Calculated properties

Formula; Symmetry; System; Method; Remark; Result
Ti2PtNiCu2Al2; No. 115; -; WC; doubtful: the average over energy may be far from the value at the Fermi level itself, and can even change the other way; density of states N(E) averaged over approximately EF ± 0.2 eV 0.475 states/eV per atom
Au4Ag2ZnCd; I4/mmm; +1% uniaxial strain along [110]; BLYP; -; density of states N(E) averaged over approximately EF ± 0.2 eV 0.286 states/eV per atom
Y3Co2Ga; No. 123; -1.5% biaxial strain in the (001) plane; DFT-HSE06; -; "density of states N(E) averaged over approximately EF ± 0.2 eV 0.402 states/eV per atom; electron spin polarization in an energy window around EF 5.66 %; maximum spin magnetic moment on a single atom 1.665 μB; E_strain 4.275 meV per atom; average in-plane stress (tensile positive) -2.009 GPa"
Au2SnSb; No. 166; +0.75% biaxial strain in the (11-20) plane; rMS-RPBEl; -; "density of states N(E) averaged over approximately EF ± 0.2 eV 0.454 states/eV per atom; avg. Fermi velocity vF 10.10 10⁵ m/s"